First-principles data

When the Mg–H complex (Mg$_{Si}$–H$_{i}$) in 4H-SiC (4H polytype, charge +1, spin 1, on the quasi-cubic site of Si, about Cs symmetry, nucleus: C with 3 Si at 1.85 to 1.87 Å and 1 Mg at 2.13 Å, with the most spin, mean of 2 alike) is calculated with PBEsol on HSE06 geometries, the ¹³C isotropic hyperfine parameter a$_{iso}$ is 9.81 MHz, the axial component b of the carbon-13 hyperfine tensor (A∥ = a + 2b) is 13.4 MHz and the Voronoi spin population of the atom is 0.299 electrons.
When an interstitial H atom in C (Fd$\bar{3}$m) (charge 0, spin 1/2, about D3d symmetry, nucleus: C with 4 C at 1.52 to 1.54 Å, 3.68 Å from the atom with the most spin, mean of 6 alike) is calculated with DD-PBE0 on HSE06 geometries, the ¹³C isotropic hyperfine parameter a$_{iso}$ is 8.55 MHz, the axial component b of the carbon-13 hyperfine tensor (A∥ = a + 2b) is 0.84 MHz and the Voronoi spin population of the atom is 0.007 electrons.